First-principles data

We ran r²SCAN on In1 Nd3 S6 [Pnnm] and found that its hole effective mass along [010] is 0.86 mₑ, its mh* (∥ c) is 2.6 mₑ and its effective mass of holes in the a direction is 3.4 mₑ.
We ran r2SCAN+U on FeMoSbO6 [P42nm] and found that its ab-plane hole mass is 24 mₑ and its mh* (∥ c) is 19 mₑ.